First-principles data

[TASK] extra H atom at an interstitial site near the amorphous HfO2/amorphous SiO2 interface, amorphous SiO2 layer, 3.4 Å away from interface 1, bonded to 1 oxygen when the charge is +1 and to 1 silicon when it is -1 (remark: one site in one model; shallow levels aren't counted): stable charge with the Fermi level at the VBM of amorphous HfO2 = 1 e, stable charge with the Fermi level at the CBM of amorphous HfO2 = -1 e